DFT results

| compound | space group | case | functional | remark | surface formation energy [J/m²] |
|---|---|---|---|---|---|
| CaAuAs | P63mc | (11-20) surface, 8.8 Å film | DFT-LDA | doubtful: it includes the strain energy of another functional's geometry | 1.00 |
| Sr₂IrGe (110) | Amm2 | 9.5 Å slab | r2SCAN meta-GGA | - | 0.80 |
| TiTaZnC (11-20) | R3m | 7.7 Å slab | HSE06 hybrid DFT | doubtful: it includes the strain energy of another functional's geometry | 2.48 |
| Sc₂Ge (001) | P4/nmm | 7.4 Å slab | HSE06 hybrid DFT | doubtful: it includes the strain energy of another functional's geometry | 0.98 |
| SrRh₂Al₂ (100) | P4/nmm | 8.6 Å slab | DFT-LDA | doubtful: it includes the strain energy of another functional's geometry | 1.60 |
| HfRuPdGa (100) | I-4m2 | 8.4 Å slab | optB88-vdW | doubtful: it includes the strain energy of another functional's geometry | 1.99 |
| Zr₂NiZn₃ (10-10) | P6₃/mmc | 13.2 Å slab | HSE06 hybrid DFT | doubtful: it includes the strain energy of another functional's geometry | 1.66 |
| Ga3Al2As2Sb3 | I-4m2 | (100) surface, 4.2 Å film | PBEsol+D3(BJ) | doubtful: it includes the strain energy of another functional's geometry | 0.78 |
| SrO2 | Cmcm | (100) surface, 5.2 Å film | r2SCAN meta-GGA | - | 0.43 |
| ScNbN₂ (11-20) | P6₃/mmc | 6.1 Å slab | r2SCAN+SOC | doubtful: it includes the strain energy of another functional's geometry | 3.02 |
| Nb₂CrMn (110) | Fm-3m | 6.5 Å slab | DFT (PBEsol) | - | 2.90 |
| scheelite-type CaMoO₄ (001) | - | 5.7 Å slab | DFT-LDA | doubtful: it includes the strain energy of another functional's geometry | 0.70 |
| BaPtGa | P4/nmm | (100) surface, 9.3 Å film | DFT (PBEsol) | - | 0.70 |
| β-KBH₄ (100) | - | 11.6 Å slab | r2SCAN meta-GGA | - | 0.25 |
| Mg3Rh2NiIn3 | P-62m | (10-10) surface, 13.1 Å film | r2SCAN+rVV10 | - | 1.53 |
| Li2CaAg2P2 | R-3m | (10-11) surface, 10.9 Å film | r2SCAN meta-GGA | - | 1.00 |
| Sc₆IrAs₂ (10-10) | P-62m | 6.3 Å slab | DFT (PBEsol) | - | 1.13 |
| CoPt₃Cu₃ (11-20) | R3m | 4.0 Å slab | DFT-LDA | doubtful: it includes the strain energy of another functional's geometry | 2.66 |
| ScHf₂Si₂ (100) | P4/mbm | 10.5 Å slab | TM | doubtful: it includes the strain energy of another functional's geometry | 2.43 |
| Sr₂Pt₄Si₃ (100) | I-4m2 | 8.3 Å slab | HSE06 hybrid DFT | doubtful: it includes the strain energy of another functional's geometry | 1.09 |
| UMoC₂ (001) | Pnma | 5.5 Å slab | PET-OMat-S (machine-learned potential) | - | 2.73 |
| GeSiO₄ (001) | P-42₁m | 16.8 Å slab | DFT (PBEsol) | - | 2.60 |
| Ba₂AuSe (001) | Cmcm | 11.8 Å slab | HSE06 hybrid DFT | doubtful: it includes the strain energy of another functional's geometry | 0.53 |
| SrHOI | Pnma | (110) surface, 9.2 Å film | r2SCAN meta-GGA | - | 0.40 |